Computed values

Pb7ZnZr8O24 (P1) was studied in GGA-PBEsol, where its energy of formation equals -2.51 eV per atom.